- SrPd5 (P6/mmm, no. 191): TASK (remark: not checked against measurements) ρ₀λ product along a (constant mean free path approximation) 13.4 ×10⁻¹⁶ Ω m², ρ₀λ product along c (constant mean free path approximation) 7.40 ×10⁻¹⁶ Ω m², directionally averaged resistivity–mean free path product, constant-λ approximation 10.5 ×10⁻¹⁶ Ω m²
- the reaction cyclo[C(C)CCHCHCH]* → CCHCHCHCC* on Ir(211): r2SCAN+rVV10//rev-vdW-DF2 (remark: not checked against measurements) ΔE of reaction with adsorbates at infinite separation 0.06 eV
- zinc- and hafnium-codoped wurtzite AlN, with 8.33% and 8.33% of cation sites occupied, respectively, (0001) layer biaxially strained by -2%, one Al40Zn4Hf4N48 quasirandom cell, no configurational averaging: DFT-PBEsol (remark: the same calculation in r2SCAN+rVV10 missed its lab check) high-frequency dielectric constant perpendicular to the c axis 5.00, ion-clamped dielectric constant parallel to c 5.37
- the reaction SiH3Cl* → SiH2Cl* + H* on Si-terminated Mo3Si(110): rev-vdW-DF2 (remark: this method missed its lab check; the top lies below the separated reactants or products) E_TS − E_IS, with the adsorbed reactant as initial state 0.17 eV, transition-state energy relative to the gas-phase reactant -1.40 eV
- D022 Al3Nb(112) / 2.4 O atoms per nm² / D022 Al3Nb(112) junction, stack given from the bottom upwards, close-packed rows parallel, two leads in alignment: DFT-PBEsol (remark: the same calculation in r2SCAN missed its lab check; an idealized interface) work of separation at the weakest cut 2.88 J/m2
- SiO2 on 4H-SiC(11-20), Si atom (bonded to 3 O at 1.58 to 1.76 Å and 1 C at 1.85 Å; 3.3 Å from the defect's centre; 0.8 Å into the amorphous SiO2 from the interface) at interstitial C (charge +2; 0.7 Å into the amorphous SiO2 from the interface) in a stack: HSE06 ΔSCF (remark: atoms' shifts narrowly missed their lab check; one small model of the interface; atoms move off their sites; the frozen core made Si's shifts 12% too large in test molecules; includes this model's interface dipole) Si 2p binding energy shift with respect to the average in the interior of defect-free 4H-SiC 3.37 eV
- rutile (TiO2), Al substituting for Ti, charge +1, spin 1, about Cs symmetry, nucleus: O with 3 Ti at 1.92 to 2.04 Å, 2.75 Å from the atom with the most spin, mean of 2 alike: r2SCAN on HSE06 geometries (remark: in a test radical the isotropic part was over 25% off the all-electron value) ¹⁷O isotropic hyperfine coupling constant -6.69 MHz, ¹⁷O axial hyperfine parameter b with A∥ = a + 2b 2.84 MHz
- reaction MoHCp2* → MoH(Cp)* + (Cp)* on Mo/N-terminated β-Mo2N(001): harmonic transition-state theory on rev-vdW-DF2 (remark: this method missed its lab check on barriers; no saddle, as the path falls straight to the products) log10 k_fwd (s⁻¹) at 200 °C 12.3, log10 k_fwd (s⁻¹) at 300 °C 12.4, log10 k_fwd (s⁻¹) at 400 °C 12.5, log₁₀(k_−1/s⁻¹), reverse step, per site with θ = 1 for each reacting adsorbate, T = 300 °C 8.5